First-principles data

The band of the C-C stretch of CH bonded to two C and Ru (mixed with the bend of CH bonded to two C and Ru; the higher in wavenumber of 2 such; 2 modes per cell) at the reacting site after the step RuCp2 → Ru(C5H5)* + C5H5* on pristine Ta(110) (1.2 nm² supercell) was studied in DFT-PBEsol (remark: not checked against measurements; the product may have lower forms), where its infrared band strength per cell for out-of-plane polarisation equals 0.8 km/mol.